First-principles data

Compound; Space group; Theory; Volume [Å³ per atom]
BiSb2AsO6; P-1; r2SCAN; 17.2
GeTe5Zn4; I-4; r2SCAN+rVV10; 29.9